Relaxed structures from a DFT study of Co on Ga's site at the threading screw (c-type) dislocation in GaN (P63mc)

They can include metastable forms and reference structures, such as a clean host or a free molecule. Learned potentials proposed many of the starting structures, and made any amorphous part.

The defect in the dipole's cell (CoGa335N336, charge +1, net moment 1 μB), relaxed in r2SCAN:
672
Lattice="17.5781 -19.2567 2.5678 20.6375 19.2567 -2.5087 0 0 10.3674" pbc="T T T"
N 16.962 10.536 -1.321
N 23.311 10.561 -1.308
N 15.373 13.298 -1.348
N 24.892 13.329 -1.294
N 20.136 10.552 -1.237
N 18.538 13.314 -1.164
N 21.715 13.324 -1.152
N 23.285 16.094 -0.983
Ga 13.751 8.692 -0.902
Ga 26.522 8.728 -0.906
N 20.106 16.085 -0.925
Ga 15.345 11.445 -0.772
Ga 15.348 5.946 -0.656
Ga 24.928 5.981 -0.707
Ga 16.942 8.7 -0.674
Ga 23.331 8.725 -0.679
Ga 24.924 11.476 -0.739
Ga 20.137 8.714 -0.599
Ga 18.535 11.457 -0.602
Ga 21.73 11.469 -0.594
Ga 18.546 5.96 -0.514
Ga 21.74 5.972 -0.529
Ga 16.932 14.202 -0.533
Ga 23.318 14.222 -0.505
Ga 23.344 3.231 -0.379
Ga 20.124 14.211 -0.442
Ga 16.961 3.21 -0.334
Ga 20.156 3.22 -0.295
N 4.245 3.24 -0.246
Ga 18.514 16.954 -0.207
Ga 21.7 16.964 -0.211
Ga 12.201 0.461 0.016
Ga 15.393 0.465 -0.016
Ga 18.583 0.468 -0.01
Ga 21.77 0.478 -0.014
N 32.813 3.226 0.01
N 7.495 3.229 0.061
N 9.264 0.387 0.233
Ga 2.63 2.288 0.238
Ga 23.393 -2.268 0.367
Ga 5.827 2.286 0.356
Ga 34.456 2.272 0.406
N 28.27 -3.206 0.549
Ga 13.828 -2.283 0.474
N 9.054 5.95 0.507
N 31.229 5.97 0.458
Ga 26.582 -2.276 0.621
N 29.582 3.232 0.601
Ga 31.264 2.32 0.703
N 10.621 8.707 0.708
N 29.654 8.733 0.718
Ga 24.981 -5.027 0.79
N 8.947 -3.144 0.77
N 10.742 3.213 0.808
Ga 32.874 5.034 0.846
N 29.791 -5.965 0.853
N 7.427 -5.924 0.912
Ga 12.243 -5.022 0.899
Ga 10.634 -2.243 0.932
Ga 9.052 2.384 0.873
Ga 7.394 5.03 0.876
N 28.061 5.972 0.899
N 12.224 5.945 0.977
N 26.483 8.735 1.049
Ga 10.649 -7.768 1.13
Ga 26.567 -7.79 1.096
N 13.793 8.701 1.054
Ga 28.146 -5.028 1.233
N 31.376 -3.196 1.25
N 24.905 5.956 1.247
Ga 8.986 7.777 1.158
N 15.381 11.458 1.183
N 24.895 11.498 1.217
N 5.809 -3.163 1.314
N 26.503 3.176 1.271
Ga 29.707 5.044 1.288
N 15.375 5.922 1.301
N 16.962 8.694 1.28
N 23.312 8.722 1.275
Ga 9.062 -4.983 1.355
N 13.806 3.137 1.436
Ga 10.584 5.022 1.394
N 18.556 5.934 1.441
N 21.735 5.945 1.426
N 20.138 8.707 1.355
N 18.547 11.466 1.351
N 21.721 11.481 1.359
N 16.964 14.226 1.421
N 23.302 14.253 1.45
Ga 7.476 -7.769 1.487
Ga 29.737 -7.804 1.476
N 29.633 -0.248 1.516
Ga 12.164 7.784 1.548
Ga 28.112 7.812 1.523
N 20.129 14.236 1.512
N 34.509 -3.173 1.568
N 28.294 0.362 1.556
N 16.98 3.165 1.623
N 23.347 3.177 1.578
Ga 31.325 -5.067 1.744
Ga 29.741 -2.302 1.673
N 7.161 -0.369 1.662
Ga 28.15 2.318 1.748
N 20.164 3.177 1.661
Ga 13.753 10.535 1.672
Ga 26.52 10.57 1.704
N 18.535 16.99 1.747
N 21.704 17.001 1.744
Ga 5.874 -5.03 1.78
N 4.159 -0.39 1.81
Ga 26.53 5.059 1.774
Ga 15.347 7.781 1.848
Ga 24.93 7.812 1.827
Ga 7.394 -2.251 1.886
N 1.013 -0.41 1.867
N 32.854 -0.397 1.911
N 36.049 -0.413 1.948
N 15.421 0.394 1.94
N 18.6 0.416 1.947
N 21.793 0.421 1.944
N 25.005 0.403 1.888
Ga 13.754 5.025 1.87
Ga 16.944 10.531 1.91
Ga 23.331 10.561 1.921
Ga 15.353 13.27 1.884
Ga 24.926 13.32 1.934
N 12.255 0.29 1.971
Ga 18.544 7.791 1.997
Ga 21.739 7.803 1.99
Ga 20.138 10.546 1.993
Ga 12.233 2.219 2.051
Ga 16.953 5.04 2.093
Ga 20.149 5.05 2.148
Ga 23.342 5.056 2.055
Ga 18.538 13.285 2.065
Ga 21.73 13.302 2.077
Ga 4.246 -2.279 2.191
N 20.216 -2.328 2.248
Ga 32.904 -2.311 2.225
Ga 24.955 2.309 2.227
N 2.615 2.351 2.194
Ga 23.319 16.057 2.244
N 15.39 -16.032 2.317
N 18.604 -16.025 2.258
N 17.022 -2.338 2.268
N 23.421 -2.328 2.325
Ga 8.805 0.343 2.309
Ga 15.386 2.286 2.311
N 5.803 2.38 2.305
Ga 20.124 16.039 2.302
N 13.84 -2.361 2.426
Ga 18.57 2.298 2.383
Ga 21.76 2.306 2.368
N 34.428 2.333 2.366
N 16.998 -13.292 2.504
N 20.21 -13.286 2.513
N 18.617 -5.072 2.477
N 21.817 -5.065 2.528
N 13.789 -13.29 2.649
N 18.608 -10.55 2.604
N 17.011 -7.814 2.624
N 20.215 -7.808 2.614
N 15.421 -5.081 2.576
N 26.649 -2.363 2.59
Ga 2.597 0.461 2.597
Ga 5.715 0.474 2.586
N 23.426 -13.288 2.695
N 15.402 -10.554 2.678
N 21.816 -10.547 2.685
N 25.015 -5.055 2.744
Ga 13.85 -0.46 2.746
Ga 17.012 -0.454 2.689
Ga 26.547 -0.47 2.69
Ga 20.192 -0.447 2.684
Ga 23.379 -0.437 2.696
Ga 34.472 0.438 2.724
Ga 31.334 0.491 2.733
Ga 37.649 0.451 2.684
N 31.205 2.386 2.658
Ga 17.012 -16.974 2.814
N 13.812 -7.816 2.786
N 23.417 -7.802 2.758
N 8.965 2.271 2.829
N 7.423 5.061 2.83
N 32.84 5.064 2.802
N 12.199 -10.537 2.899
N 25.02 -10.546 2.923
N 12.232 -5.09 2.852
N 10.679 -2.42 2.892
Ga 18.618 -3.202 2.967
Ga 21.804 -3.192 3.002
Ga 4.201 3.212 2.98
Ga 15.416 -14.225 3.128
Ga 18.606 -14.222 3.063
Ga 21.793 -14.22 3.15
N 10.608 -7.77 3.087
N 26.61 -7.785 3.053
Ga 15.446 -3.21 3.058
Ga 10.719 -0.534 3.103
N 9.033 7.767 3.115
Ga 17.015 -11.472 3.235
Ga 20.202 -11.467 3.24
Ga 17.028 -5.962 3.196
Ga 20.209 -5.954 3.176
N 28.218 -5.023 3.192
Ga 24.994 -3.178 3.183
Ga 32.863 3.19 3.243
N 29.636 5.036 3.249
Ga 15.43 -8.72 3.334
Ga 18.613 -8.714 3.252
Ga 21.797 -8.71 3.323
Ga 23.391 -5.947 3.312
N 9.008 -4.99 3.316
Ga 7.378 3.179 3.273
Ga 13.827 -11.466 3.38
Ga 23.386 -11.468 3.406
N 7.43 -7.752 3.444
N 29.785 -7.789 3.433
Ga 13.853 -5.973 3.375
Ga 12.303 -3.239 3.357
N 10.629 4.971 3.356
Ga 24.979 -8.709 3.546
N 12.205 7.753 3.506
N 28.068 7.8 3.479
Ga 12.238 -8.701 3.56
Ga 26.565 -5.94 3.628
N 29.91 -2.273 3.611
N 13.786 10.532 3.628
Ga 10.65 -11.459 3.666
Ga 10.654 -5.931 3.717
N 5.84 -4.979 3.739
N 31.391 -5.046 3.7
N 27.936 2.322 3.684
N 26.456 5.06 3.729
Ga 8.98 5.923 3.731
Ga 31.29 5.951 3.686
N 26.485 10.567 3.659
Ga 28.212 -3.193 3.768
N 7.425 -2.171 3.845
Ga 29.645 3.212 3.847
N 13.798 4.986 3.827
N 15.376 7.766 3.804
N 24.893 7.809 3.782
N 15.36 13.313 3.838
Ga 9.062 -8.69 3.888
Ga 28.149 -8.715 3.889
N 21.724 7.795 3.944
Ga 10.572 8.695 3.935
Ga 29.702 8.724 3.946
N 16.957 10.542 3.864
N 20.132 10.555 3.947
N 23.308 10.566 3.875
N 24.89 13.331 3.89
Ga 9.078 -3.163 3.975
N 12.244 2.177 3.996
Ga 10.567 3.136 4
N 16.969 5.012 4.047
N 23.307 5.038 4.009
N 18.55 7.782 3.951
N 18.533 13.319 4.02
N 21.712 13.327 4.032
Ga 29.741 -5.969 4.083
Ga 7.476 -5.927 4.139
N 4.248 -2.233 4.147
N 20.141 5.027 4.102
Ga 28.106 5.979 4.126
N 32.97 -2.27 4.178
N 24.876 2.279 4.181
Ga 12.155 5.929 4.204
N 23.283 16.095 4.201
N 15.387 2.246 4.265
N 18.564 2.264 4.337
N 21.732 2.272 4.322
Ga 13.749 8.696 4.281
Ga 26.519 8.732 4.278
N 20.1 16.087 4.259
Ga 15.338 11.455 4.412
Ga 24.922 11.479 4.445
Ga 31.349 -3.264 4.475
Ga 5.893 -3.174 4.539
N 2.64 0.501 4.55
N 5.846 0.535 4.519
Ga 26.484 3.284 4.513
Ga 15.346 5.948 4.527
Ga 24.916 5.998 4.479
Ga 16.939 8.704 4.509
Ga 23.326 8.731 4.505
N 16.984 -0.491 4.644
N 20.167 -0.484 4.639
N 23.324 -0.48 4.65
N 26.412 -0.474 4.633
N 37.671 0.489 4.639
Ga 20.134 8.718 4.585
Ga 18.531 11.46 4.582
Ga 21.727 11.472 4.59
Ga 29.859 -0.589 4.689
N 13.78 -0.508 4.702
N 31.43 0.474 4.67
N 34.51 0.479 4.68
Ga 27.964 0.615 4.695
Ga 13.746 3.198 4.658
Ga 18.542 5.963 4.669
Ga 21.733 5.978 4.655
Ga 16.925 14.208 4.652
Ga 20.12 14.214 4.743
Ga 23.316 14.223 4.679
N 16.997 -16.92 4.771
Ga 34.52 -3.238 4.794
Ga 16.957 3.211 4.849
Ga 23.325 3.242 4.804
N 18.605 -3.228 4.922
Ga 7.506 -0.402 4.901
N 4.247 3.24 4.937
Ga 20.147 3.224 4.888
N 18.601 -14.177 5.017
N 15.396 -3.232 5.014
N 21.811 -3.224 4.958
Ga 4.256 -0.449 5.044
Ga 18.503 16.956 4.978
Ga 21.696 16.965 4.973
N 15.399 -14.186 5.083
N 21.801 -14.166 5.104
N 20.216 -5.965 5.131
N 25.021 -3.218 5.14
Ga 1.057 -0.462 5.096
N 10.466 -0.405 5.085
Ga 24.888 0.514 5.125
N 17.004 -11.445 5.188
N 20.209 -11.439 5.193
N 18.611 -8.705 5.206
N 17.008 -5.968 5.15
Ga 32.947 -0.516 5.158
Ga 36.098 -0.48 5.18
Ga 12.2 0.461 5.2
Ga 15.389 0.466 5.168
Ga 18.573 0.469 5.175
Ga 21.744 0.482 5.173
N 7.496 3.23 5.245
N 32.823 3.216 5.2
N 13.801 -11.448 5.335
N 15.404 -8.707 5.289
N 21.818 -8.704 5.277
N 13.797 -5.963 5.331
N 23.424 -5.963 5.268
N 12.168 -3.205 5.32
N 23.413 -11.448 5.36
N 9.264 0.387 5.417
Ga 2.633 2.288 5.422
Ga 15.412 -16.061 5.543
Ga 18.599 -16.051 5.486
N 12.198 -8.701 5.516
N 25.02 -8.715 5.503
Ga 17.01 -2.285 5.497
Ga 20.197 -2.28 5.475
Ga 23.381 -2.265 5.549
Ga 5.828 2.286 5.54
N 10.607 -11.462 5.623
N 26.623 -5.955 5.586
Ga 34.471 2.265 5.586
N 31.232 5.96 5.643
Ga 17.01 -13.304 5.733
Ga 20.193 -13.297 5.742
N 10.59 -5.933 5.677
Ga 18.612 -5.036 5.706
N 28.258 -3.179 5.717
Ga 13.827 -2.283 5.658
N 9.054 5.951 5.691
Ga 18.607 -10.546 5.834
N 9.019 -8.697 5.845
N 28.197 -8.727 5.846
Ga 20.204 -7.789 5.844
Ga 15.427 -5.038 5.806
Ga 21.798 -5.031 5.757
Ga 26.561 -2.256 5.79
N 29.613 3.176 5.795
Ga 13.828 -13.305 5.878
Ga 23.378 -13.302 5.92
Ga 15.422 -10.548 5.908
Ga 21.793 -10.544 5.914
Ga 17.018 -7.792 5.854
Ga 31.3 2.23 5.862
N 10.622 8.71 5.892
N 29.656 8.729 5.902
Ga 13.833 -7.79 6.017
Ga 23.39 -7.789 5.987
N 29.78 -5.955 6.037
Ga 24.976 -5.022 5.974
N 8.946 -3.144 5.954
N 10.742 3.214 5.992
Ga 32.875 5.021 6.03
Ga 12.238 -10.542 6.127
N 7.427 -5.923 6.096
Ga 12.243 -5.021 6.083
Ga 10.634 -2.243 6.116
Ga 9.053 2.384 6.057
Ga 7.395 5.031 6.06
N 28.071 5.956 6.081
Ga 24.98 -10.555 6.15
N 12.224 5.946 6.161
N 13.792 8.704 6.237
N 26.487 8.728 6.234
Ga 10.649 -7.767 6.314
Ga 26.566 -7.786 6.28
Ga 8.987 7.778 6.341
Ga 28.139 -5.004 6.409
N 31.32 -3.152 6.436
N 24.911 5.95 6.435
N 15.377 11.466 6.367
N 24.896 11.496 6.401
Ga 9.061 -4.982 6.539
N 5.808 -3.162 6.498
N 26.521 3.16 6.472
Ga 29.715 5.014 6.461
N 15.375 5.923 6.485
N 16.961 8.697 6.464
N 20.138 8.708 6.539
N 23.315 8.72 6.46
N 18.546 11.47 6.535
N 21.721 11.482 6.544
N 13.805 3.137 6.62
Ga 10.585 5.022 6.578
N 18.556 5.935 6.625
N 21.736 5.945 6.61
N 16.959 14.235 6.605
N 23.301 14.253 6.634
Ga 7.476 -7.767 6.671
Ga 29.733 -7.796 6.66
Ga 12.164 7.785 6.731
Ga 28.117 7.801 6.705
N 20.126 14.239 6.696
N 34.493 -3.167 6.752
N 7.16 -0.369 6.847
N 29.573 -0.314 6.79
N 28.23 0.307 6.815
N 16.979 3.165 6.807
N 20.164 3.177 6.845
N 23.347 3.176 6.762
Ga 31.309 -5.041 6.921
Ga 29.677 -2.26 6.905
Ga 28.159 2.253 6.926
Ga 13.753 10.538 6.855
Ga 26.522 10.566 6.887
N 18.527 16.995 6.932
N 21.701 17.002 6.928
Ga 5.873 -5.029 6.964
N 4.157 -0.389 6.995
Ga 26.54 5.048 6.959
Ga 15.347 7.782 7.032
Ga 24.933 7.808 7.012
Ga 7.393 -2.251 7.07
N 1.008 -0.409 7.052
N 32.799 -0.389 7.13
N 36.036 -0.412 7.139
N 15.42 0.394 7.124
N 18.599 0.416 7.131
N 21.789 0.42 7.131
N 24.996 0.399 7.087
Ga 13.755 5.026 7.054
Ga 16.942 10.535 7.093
Ga 23.332 10.56 7.105
Ga 15.346 13.28 7.065
Ga 24.925 13.319 7.118
N 12.254 0.29 7.155
Ga 12.233 2.219 7.236
Ga 23.344 5.055 7.24
Ga 18.543 7.793 7.181
Ga 21.739 7.803 7.174
Ga 20.137 10.547 7.177
Ga 18.534 13.289 7.248
Ga 16.953 5.04 7.277
Ga 20.149 5.05 7.332
Ga 21.728 13.303 7.26
N 18.608 -16.024 7.442
Ga 4.244 -2.279 7.375
N 20.213 -2.328 7.432
Ga 32.882 -2.301 7.407
Ga 24.955 2.304 7.411
N 2.615 2.351 7.378
Ga 23.316 16.058 7.427
N 15.399 -16.03 7.499
N 17.02 -2.338 7.452
N 23.414 -2.328 7.508
Ga 8.804 0.343 7.493
Ga 15.386 2.287 7.495
N 34.431 2.331 7.544
N 5.803 2.38 7.489
Ga 20.118 16.043 7.486
N 13.839 -2.362 7.61
Ga 18.571 2.298 7.567
Ga 21.761 2.306 7.553
N 17 -13.291 7.687
N 20.211 -13.286 7.696
N 18.616 -5.073 7.661
N 21.815 -5.066 7.712
N 13.79 -13.293 7.835
N 18.608 -10.55 7.788
N 17.011 -7.815 7.808
N 20.214 -7.809 7.797
N 15.42 -5.081 7.759
N 26.633 -2.364 7.765
Ga 26.592 -0.459 7.847
Ga 2.594 0.461 7.781
Ga 5.714 0.474 7.77
N 23.427 -13.288 7.878
N 15.401 -10.555 7.862
N 21.817 -10.547 7.869
N 23.416 -7.802 7.942
N 25.012 -5.054 7.93
Ga 13.849 -0.46 7.93
Ga 17.012 -0.454 7.873
Ga 20.191 -0.447 7.869
Ga 23.383 -0.438 7.881
Ga 31.132 0.388 7.915
Ga 34.434 0.437 7.899
Ga 37.639 0.451 7.869
N 31.209 2.309 7.852
Ga 17.018 -16.975 7.998
N 13.812 -7.817 7.97
N 12.232 -5.091 8.036
N 8.965 2.271 8.013
N 32.835 5.045 7.986
N 7.423 5.06 8.013
N 12.198 -10.54 8.083
N 25.021 -10.545 8.107
N 10.679 -2.421 8.076
Ga 18.607 -14.222 8.247
N 26.611 -7.782 8.236
Ga 15.445 -3.211 8.242
Ga 18.617 -3.203 8.151
Ga 21.801 -3.193 8.185
Ga 4.201 3.212 8.164
Ga 15.418 -14.227 8.312
Ga 21.794 -14.22 8.334
N 10.608 -7.771 8.271
Ga 10.719 -0.534 8.287
N 9.033 7.766 8.299
Ga 17.015 -11.472 8.418
Ga 20.202 -11.467 8.424
Ga 18.613 -8.714 8.436
Ga 17.027 -5.962 8.38
Ga 20.208 -5.954 8.36
N 28.217 -5.009 8.372
Ga 24.992 -3.175 8.363
Ga 32.852 3.16 8.413
N 29.642 5.024 8.421
Ga 15.429 -8.721 8.518
Ga 21.797 -8.71 8.507
Ga 23.389 -5.947 8.495
N 9.008 -4.991 8.5
Ga 12.302 -3.24 8.54
Ga 7.378 3.178 8.457
N 10.629 4.971 8.54
Ga 13.827 -11.47 8.564
Ga 23.387 -11.467 8.589
N 7.431 -7.754 8.628
N 29.784 -7.783 8.617
Ga 13.853 -5.974 8.559
Ga 12.238 -8.704 8.743
Ga 24.979 -8.707 8.729
N 12.206 7.752 8.689
N 28.071 7.791 8.662
Ga 10.65 -11.467 8.849
Ga 26.565 -5.936 8.808
N 13.79 10.526 8.811
N 26.487 10.563 8.843
Ga 10.654 -5.932 8.901
N 5.84 -4.98 8.923
N 31.383 -5.024 8.876
N 29.87 -2.202 8.87
N 28.007 2.237 8.899
N 26.477 5.028 8.913
Ga 8.98 5.922 8.915
Ga 31.292 5.946 8.866
Ga 28.194 -3.181 8.959
N 7.425 -2.171 9.029
Ga 29.679 3.205 9.012
N 13.8 4.985 9.011
N 15.378 7.763 8.987
N 24.9 7.796 8.966
Ga 9.062 -8.693 9.072
Ga 28.15 -8.713 9.073
N 18.554 7.779 9.134
N 21.728 7.79 9.128
Ga 10.572 8.693 9.119
Ga 29.703 8.721 9.129
Ga 9.077 -3.164 9.159
N 12.246 2.177 9.181
Ga 10.568 3.136 9.184
N 16.972 5.01 9.231
N 23.316 5.027 9.193
Ga 29.74 -5.96 9.264
Ga 7.476 -5.928 9.322
N 4.247 -2.233 9.331
N 20.147 5.023 9.286
Ga 28.115 5.97 9.31
N 32.957 -2.256 9.362
N 15.39 2.246 9.449
N 24.901 2.263 9.363
Ga 12.156 5.927 9.388
N 18.57 2.263 9.521
N 21.745 2.269 9.506
Ga 5.892 -3.174 9.722
Ga 31.331 -3.243 9.663
N 2.634 0.5 9.734
N 5.843 0.535 9.703
Ga 26.518 3.249 9.691
N 16.99 -0.491 9.828
N 20.183 -0.483 9.824
N 23.367 -0.482 9.837
N 26.523 -0.493 9.817
N 37.654 0.489 9.823
Ga 13.748 3.197 9.842
N 13.783 -0.508 9.886
N 31.275 0.51 9.933
N 34.467 0.491 9.856
Ga 28.082 0.564 9.907
N 16.996 -16.921 9.955
Ga 34.509 -3.229 9.979
N 18.609 -3.227 10.106
N 21.819 -3.222 10.143
Co 29.994 -0.713 10.12
Ga 7.505 -0.402 10.085
N 18.601 -14.177 10.201
N 15.398 -3.232 10.198
Ga 4.253 -0.449 10.227
N 15.398 -14.189 10.267
N 21.801 -14.167 10.287
N 17.009 -5.968 10.334
N 20.218 -5.964 10.315
N 25.036 -3.218 10.327
Ga 1.048 -0.461 10.278
Ga 32.9 -0.499 10.318
N 10.466 -0.405 10.268
Ga 24.953 0.495 10.291
N 17.004 -11.446 10.372
N 20.209 -11.439 10.377
N 18.611 -8.705 10.39
Ga 36.072 -0.473 10.356
N 13.799 -11.454 10.52
N 23.413 -11.448 10.544
N 15.404 -8.709 10.473
N 21.818 -8.704 10.461
N 13.798 -5.963 10.515
N 23.427 -5.963 10.452
N 12.169 -3.205 10.504
Ga 15.409 -16.065 10.726
Ga 18.598 -16.052 10.67
N 12.199 -8.703 10.7
N 25.02 -8.717 10.686
Ga 17.013 -2.284 10.681
Ga 20.203 -2.28 10.659
N 10.608 -11.466 10.806
N 26.627 -5.961 10.767
Ga 17.008 -13.305 10.916
Ga 20.193 -13.297 10.925
N 10.59 -5.934 10.86
Ga 18.613 -5.036 10.89
Ga 21.8 -5.031 10.941
Ga 18.606 -10.546 11.018
N 9.019 -8.699 11.028
N 28.199 -8.73 11.03
Ga 17.018 -7.793 11.038
Ga 20.205 -7.789 11.027
Ga 15.428 -5.038 10.989
Ga 13.823 -13.314 11.059
Ga 23.377 -13.303 11.104
Ga 15.42 -10.551 11.091
Ga 21.793 -10.545 11.098
Ga 13.833 -7.791 11.2
Ga 23.391 -7.79 11.171
Ga 24.979 -10.556 11.334
Ga 12.238 -10.544 11.31
